[LAK] MgGe2TiTe5 (No. 156), shear strain of +2.25% between the [1-100] and [0001] directions: mean density of states in a window of roughly ±0.2 eV centred on EF = 0.316 states/eV per atom, spin polarization around the Fermi energy = 54.12 %, maximum local spin moment = 0.363 μ_B
[r²SCAN] ordered RuNiSi0.5Ge0.5 (No. 156), under 2.5 GPa pressure: mean density of states in a window of roughly ±0.2 eV centred on EF = 0.599 states/eV per atom
[r²SCAN] SrHfZn2 (P4/mmm), +1% uniaxial strain along [001]: mean density of states in a window of roughly ±0.2 eV centred on EF = 0.468 states/eV per atom
[GGA-PBE] In2Ga2Sr (No. 44), (010) plane strained biaxially by -0.8%: mean density of states in a window of roughly ±0.2 eV centred on EF = 0.314 states/eV per atom, strain energy = 0.712 meV per atom, mean biaxial stress (tension positive) = -0.491 GPa
[r²SCAN+SOC] ThCu2Ge2 (P4/nmm): mean density of states in a window of roughly ±0.2 eV centred on EF = 0.259 states/eV per atom
[GGA-PBE] AlCoAg2 (No. 156): mean density of states in a window of roughly ±0.2 eV centred on EF = 0.629 states/eV per atom, mean magnitude of the group velocity on the Fermi surface = 3.976 10⁵ m/s, spin polarization around the Fermi energy = -37.31 %
[r²SCAN] anti-NiAs-type NbN: mean density of states in a window of roughly ±0.2 eV centred on EF = 0.174 states/eV per atom, mean magnitude of the group velocity on the Fermi surface = 4.623 10⁵ m/s
[WC] Ni5Y (No. 191): mean density of states in a window of roughly ±0.2 eV centred on EF = 1.200 states/eV per atom
[GGA-PBE] ordered Hf0.5Zr0.5 (No. 187), (0001) plane strained biaxially by +2%: mean density of states in a window of roughly ±0.2 eV centred on EF = 0.872 states/eV per atom, mean magnitude of the group velocity on the Fermi surface = 3.192 10⁵ m/s
[LDA+SOC] monoclinic TaTe2 (No. 12), (001) plane strained biaxially by -0.5%: mean density of states in a window of roughly ±0.2 eV centred on EF = 0.392 states/eV per atom
[r²SCAN] Al3Cu2Pt (No. 42): mean density of states in a window of roughly ±0.2 eV centred on EF = 0.322 states/eV per atom
[revPBE] MoNb2TiN4 (No. 156), (11-20) plane strained biaxially by +0.5%: mean density of states in a window of roughly ±0.2 eV centred on EF = 0.392 states/eV per atom
[PBE+D4] InAg3Se2 (Pmmm) (remark: doubtful: the k-mesh, or the interpolation on it, may be too coarse): mean density of states in a window of roughly ±0.2 eV centred on EF = 0.397 states/eV per atom
[GGA-PBEsol] MgNi2Ge (No. 225), lattice fixed to that of Ni2MgSn: mean density of states in a window of roughly ±0.2 eV centred on EF = 0.636 states/eV per atom, mean magnitude of the group velocity on the Fermi surface = 4.985 10⁵ m/s, elastic tensor component C11 = 87.77 GPa, elastic tensor component C12 = 64.73 GPa, maximum local spin moment = 0.000 μ_B
[DFT-LDA] 211 MAX phase AlNb2C: mean density of states in a window of roughly ±0.2 eV centred on EF = 0.405 states/eV per atom
[GGA-PBE] Ni3HgC (Pm-3m): mean density of states in a window of roughly ±0.2 eV centred on EF = 0.813 states/eV per atom, Hill-averaged shear modulus GH = 58.14 GPa, VRH Young's modulus = 158.3 GPa, elastic tensor component C11 = 299.9 GPa, elastic tensor component C12 = 135.2 GPa, elastic tensor component C44 = 45.92 GPa
[GGA-PBEsol] PbSnTe2 (Pmma), +0.5% biaxial strain in the (001) plane (remark: doubtful): mean density of states in a window of roughly ±0.2 eV centred on EF = 0.117 states/eV per atom
[GGA-PBEsol] ordered Si1.5Ge0.5C (No. 119), -4.5% (001) biaxial strain, out-of-plane dimension fixed: mean density of states in a window of roughly ±0.2 eV centred on EF = 0.212 states/eV per atom, mean biaxial stress (tension positive) = -17.98 GPa
[r²SCAN] Mo3NbN4 (No. 10): mean density of states in a window of roughly ±0.2 eV centred on EF = 0.469 states/eV per atom
[WC] CaF2-type NiSi2: mean density of states in a window of roughly ±0.2 eV centred on EF = 0.296 states/eV per atom, mean magnitude of the group velocity on the Fermi surface = 6.632 10⁵ m/s
[DFT-LDA] Au2PdSn (Fm-3m): mean density of states in a window of roughly ±0.2 eV centred on EF = 0.454 states/eV per atom, mean magnitude of the group velocity on the Fermi surface = 7.687 10⁵ m/s
[WC] Mn2NiAuBi2 (R3m): mean density of states in a window of roughly ±0.2 eV centred on EF = 0.246 states/eV per atom, spin polarization around the Fermi energy = 46.63 %, maximum local spin moment = 4.037 μ_B
[GGA-PBE] Heusler InFeCo2 (No. 225) (remark: doubtful): mean density of states in a window of roughly ±0.2 eV centred on EF = 0.371 states/eV per atom, spin polarization around the Fermi energy = 12.81 %
[optB88-vdW] Ti2PtSe2Te4 (P3m1), -4.5% uniaxial strain along [11-20], other dimensions held (remark: doubtful: the k-mesh, or the interpolation on it, may be too coarse): mean density of states in a window of roughly ±0.2 eV centred on EF = 0.471 states/eV per atom